Calculated properties

When hexagonal Eu2Ni9Cu3P7 [P-6, #174] is calculated with PBE+U, the cell length a is 9.198 angstrom and the unit-cell parameter c is 3.771 angstrom. When orthorhombic Al2AsSb [Pmn2_1, #31] is calculated with GGA-PBEsol (remark: doubtful), the atomic volume is 25.9 Å³ per atom.